Calculated properties

amorphous InGaZnO$_{4}$ generated with a cooling rate of 3 K/ps, In atom (bonded to 6 O; to 5 O without the defect; 2.60 Å from the defect) at an O vacancy holding two H (charge +2; as one H on metal and a hydroxyl; the missing O was bonded to 2 In and 1 Ga; nearest metals Ga at 1.9 Å, In at 2.0 Å, In at 2.3 Å, Ga at 3.3 Å and Zn at 3.6 Å)
functional: LAK on r2SCAN geometries
remark: such values missed their lab check, which had only other elements; a learned potential made the glass
quadrupole coupling C_Q of ¹¹⁵In: 114 MHz

wurtzite GaN (P63mc), Cr on Ga's site, charge 0, spin 3/2, about C1 symmetry, nucleus: Cr with 4 N at 1.95 to 1.99 Å, part of the defect and with the most spin
functional: r2SCAN on HSE06 geometries
remark: transition-metal guests' couplings missed their lab check; the orbital term is left out, and may be large; in a test radical the isotropic part was over 25% off the all-electron value
isotropic ⁵³Cr hyperfine coupling a: 17.0 MHz
axial ⁵³Cr hyperfine coupling b (A∥ = a + 2b): 4.14 MHz

low quartz (SiO$_{2}$), defect pair of As at the Si position and F at the O position (AsSi–FO), charge -1, spin 1/2, about C1 symmetry, nucleus: O with 1 Si at 1.58 Å and 1 As at 2.04 Å, 2.04 Å from the atom with the most spin
functional: DFT-HSE06
remark: this charge is never the stable one; the sign means little, as η is near 1
quadrupole coupling eQVzz/h of ¹⁷O: 2.88 MHz
field-gradient asymmetry η: 0.95

reaction HNCO(g) + e⁻ → CO⁺(g) + NH(g) + 2e⁻, parent molecule: isocyanic acid
functional: CCSD(T)//ωB97X-D3(BJ)
thermochemical threshold energy at 0 K: 17.62 eV

4H-SiC, B at an interstitial site (B$_{\mathrm{i}}$), 4H polytype, charge +1, C3v symmetry
functional: DFT-r2SCAN
mean distance from B to 3 C neighbours (for the defect's B): 1.741 Å
net spin moment: 0 μB

the reaction SiFN(CH3)2* → N(CH3)2* + SiF* on Co/Si-terminated CoSi(100)
functional: rev-vdW-DF2
N-Si distance in the transition state (breaking bond): 3.15 Å
magnitude of the transition state's imaginary frequency (rigid slab): 82 cm-1
net Bader charge on the adsorbate in the transition state: -0.42 e
zero-point correction to the forward barrier: -0.04 eV

bare Mo(110), methanesulfonic acid adsorbed, 1.12 nm² cell
functional: transition-state theory on optB88-vdW//r2SCAN+rVV10
remark: not checked against measurements; a lower, reacted state exists
Arrhenius activation energy of molecular desorption (250 °C): 1.01 eV
log10 of the rate constant of molecular desorption in s⁻¹ (150 °C): 5.2
log10 of the rate constant of molecular desorption in s⁻¹ (250 °C): 7.5
log10 of the rate constant of molecular desorption in s⁻¹ (350 °C): 9.1
log10 of the rate constant of molecular desorption in s⁻¹ (450 °C): 10.2

Ir(OAc) → Ir + OAc (gas phase)
functional: B2GP-PLYP-D3(BJ)//ωB97X-D3(BJ)
remark: not checked against measurements; a ground state's spin is unsure
bond dissociation energy at 0 K: 3.06 eV

the reactant complex of the gas-phase reaction HfCpCl3 + Si(OCH3)(OSiH3)3 → Hf(OSi(OSiH3)3)Cl3 + cyclo[CH(CH3)CHCHCHCH], singlet; second reactant: a molecular model of a methoxy group; surface modeled: silica
functional: ωB97X-D3(BJ)
C-C distance (bond that the reaction forms): 3.36 Å
C-C Mayer bond order (bond that the reaction forms): 0.00

rocksalt MgO, Ti at the Mg position (TiMg), charge +2, no free-carrier scattering, 1e20 defects/cm³
functional: PBEsol (partly with r2SCAN force constants) + T-matrix and Boltzmann transport
remark: the same calculation in r2SCAN missed its lab check on dopants that give free carriers; the defect's scattering is probably a little low
reduction of the lattice thermal conductivity at 300 K: 20 %
added thermal resistivity at 300 K: 4.6 m K/kW

isolated slab with 6 metal-atom layers built from bulk P21/c HfO$_{2}$ in the ($\bar{1}$11) orientation, 2×1 cell, bare, doped with 1 Si for Hf per 87 Å² cell, dopants in the second cation layer
functional: r2SCAN+rVV10
remark: not checked against measurements
solution energy (taking up α-cristobalite and giving off monoclinic HfO2): 2.159 eV per Si
change on doping in the vacuum-level step (face near the dopants minus far face): -0.05 eV

GaP (F-43m), In on Ga's site at the antiphase boundary on (110), after sliding sideways from the ideal structure, charge 0, relative to its site in the bulk
functional: r2SCAN (VASP)
remark: not checked against measurements; the reference site may not be converged
site energy (0.9 Å from the fault's middle, beside 3 P and 1 Ga): 0.031 eV
site energy (2.9 Å from the fault's middle, beside 4 P): -0.085 eV
site energy (4.9 Å from the fault's middle, beside 4 P): 0.021 eV
site energy (6.8 Å from the fault's middle, beside 4 P): -0.055 eV

surface reaction SiCl$_{3}$OCH(CH$_{2}$N(CH$_{3}$)$_{2}$)(CH$_{3}$)(ads) → SiCl$_{2}$OCH(CH$_{2}$N(CH$_{3}$)$_{2}$)(CH$_{3}$)(ads) + Cl(ads) on NiSi$_{2}$(111) with Si termination
functional: r2SCAN+rVV10//rev-vdW-DF2
remark: not checked against measurements
reaction energy (each species adsorbed separately): -0.95 eV

Al(acac) adsorbed on Ni(111), acac: acetylacetonate
functional: r2SCAN+rVV10//rev-vdW-DF2
remark: the same calculation in rev-vdW-DF2 missed its lab check
formation energy (against Al(s), CH4(g), H2O(g) and H2(g)): 2.83 eV

the reaction SiH4* → SiH3* + H* on Ru(0001) precovered with 7.9 O per nm², 1.02 nm² cell
functional: harmonic transition-state theory on RPBE//rev-vdW-DF2
log10 of the backward rate constant in s⁻¹ (300 °C, per site at unit coverages): 12.3
log10 of the reaction probability per collision from the gas (300 °C, if the layer doesn't block it): 0.0

reaction Rh(C2H4)2(Cp)* → Rh(cyclo[CCHCHCHCH])(C2H4)2* + H* on Rh(111) precovered with 5.7 NH per nm², 1.57 nm² cell
functional: rev-vdW-DF2
remark: this method missed its lab check on clean surfaces' barriers; any barrier to entering the layer is left out
energy of the transition state relative to the gas-phase reactant: -0.03 eV